r²SCAN gives a tetragonal MnCoAl(310) slab (space group P4_2/mnm, No. 136) a work function Φ of 4.1 eV.
r²SCAN gives the (001) surface of Ni3Sn4 (space group C2/m) (no spin) a work function Φ of 4.4 eV.